Computed values

Pd1 Sc6 Si2 in P-62m was studied in r²SCAN, where its plasma frequency equals 2.04 eV, its root mean square (RMS) electron velocity on the Fermi surface equals 2.39 ×10⁵ m/s, its ρλ equals 33.3 ×10⁻¹⁶ Ω m², its smallest intraband plasma frequency equals 1.14 eV, its ħω_p (max) equals 3.13 eV and its ρλ product along the best axis equals 15.7 ×10⁻¹⁶ Ω m².
Within r²SCAN, Pd1 Pt1 Zn1 in Cm is found to have a V/N of 14.4 Å³ per atom.
Within r²SCAN, Fe1 Ge3 Pr1 in I4mm is found to have a reflectance at a wavelength of 450 nm of 54 %, a reflectance at a wavelength of 550 nm of 54 %, a reflectance at a wavelength of 633 nm of 55 % and a reflectance at a wavelength of 650 nm of 55 %.
As1 Sn3 Te2 in C2/c was studied in r²SCAN+rVV10, where its average Bader charge of Sn equals 0.68 e, its average Bader charge of As equals -0.80 e and its average Bader charge of Te equals -0.62 e.
Ag2 Ba3 Pd2 Zn4 in P-3m1 was studied in r²SCAN, where its lightness in the CIE L*a*b* color space equals 80, its a* (CIELAB colour) equals 1, its b* (CIELAB color) equals 3 and its metric chroma C*_ab equals 3.
Mo1 O8 P2 in C2/m was studied in r²SCAN+rVV10, where its electric field gradient V_zz at Mo equals -5.28 ×10²¹ V/m², its Mo-site field-gradient asymmetry parameter equals 0.65, its size of the Mo NMR quadrupolar coupling C_Q equals 2.81 MHz and its highest Mo NQR frequency equals 0.787 MHz.
C9H7NaO7 in P-1 was studied in r²SCAN+rVV10, where its slope of E_g versus pressure equals -44.5 meV/GPa, its theoretical slope of E_g versus the natural logarithm of volume equals 0.93 eV, its theoretical hydrostatic deformation potential of the lowest direct gap (dE/d ln V) equals 0.70 eV and its bulk modulus B equals 20.9 GPa.
Within r²SCAN+rVV10, HfHSeI in R3m is found to have a number of electrons in occupied 5d states per Hf atom of 2.9, a number of electrons in occupied 1s states per H atom of 1.1, a H 1s-band center vs. VBM (occupied states) of -4.88 eV, a number of electrons in occupied 4p states per Se atom of 4.5, a Se 4p-band center vs. VBM (occupied states) of -2.17 eV and a number of electrons in occupied 5p states per I atom of 5.1.
Within r²SCAN+SOC, Sr2MgP2 in Cmc21 is found to have a spin splitting of the valence band of 0.00 meV, a valence-band spin-splitting coefficient α of 0.22 eV Å and a spin-splitting energy ΔE (CB) of 0.00 meV.
Br2 Cl2 Mn1 Na2 in Cmmm was studied in r²SCAN+U+rVV10, where its largest local spin moment inside an integration sphere equals 4.51 μB.
Within r²SCAN, Ga1 Sb5 Ti10 in I422 is found to have an elastic constant C11 of 236 GPa, an elastic constant C12 of 96.8 GPa, an elastic constant C13 of 66.3 GPa, an elastic constant C33 of 200 GPa, an elastic constant C44 of 48.6 GPa and an elastic constant C66 of 83.9 GPa.
Within r²SCAN+rVV10, Cs2TlIrI6 in Fm-3m is found to have a distance to the convex hull of 41 meV per atom, a cohesive energy (E_coh) of 2.93 eV/atom, a mass per unit volume of 5.73 g/cc and a ΔH_f (incl. SOC) of -0.875 eV/atom.
Within r²SCAN+rVV10, OsBr3Cl in Cc is found to have an electron effective mass m_n* (density of states) of 9.2 m_e, an effective DOS N_c (T = 300 K) of 7e+20 cm⁻³, an energy separation to the next conduction band of the same spin of 0.08 eV, a hole effective mass of 4.8 m_e, a density of states effective mass of holes of 4.8 m_e and a valence band effective density of states N_v at 300 K of 2.7e+20 cm⁻³.
Within r²SCAN, Ba8 Ge2 Zn1 in C2/m is found to have a magnetic moment of 0.00 μB per atom.
Within r²SCAN, Pd1 Si2 Sr2 in C2/m is found to have a free-carrier plasma energy without interband screening of 2.68 eV, a minimum Drude plasma frequency over polarization directions of 1.06 eV, a lowest volume plasmon energy E_p of 12.56 eV, a solar-weighted absorptance of an optically thick sample of 51 %, a T_vis of a 10 nm film of 39 % and a width of the energy range where the principal components of Re ε differ in sign of 0.38 eV.
Within r²SCAN+rVV10, Ce2 Cs2 Pa1 Se6 in C2/m is found to have a magnetic moment of 0.09 μB per atom.